Computed values

r2SCAN run on SiC (P63mc), V on Si's site at the Si core of the basal 90° Shockley partial, 4H polytype, Burgers vector 1/3⟨1-100⟩, line along ⟨11-20⟩, glide plane (0001), core structure: glide set, with the single-period reconstruction, one defect per 12.3 Å of line finished: nearest-neighbour distance of V in the bulk, charge state 0 = 1.96 angstrom, Löwdin partial charge of V in the bulk for the 0 charge state = 1.13 e, local magnetic moment of V in the bulk host, charge state 0 (Hirshfeld partitioning) = 0.92 μB, relaxation volume in the bulk, charge state 0 = 3.9 Å^3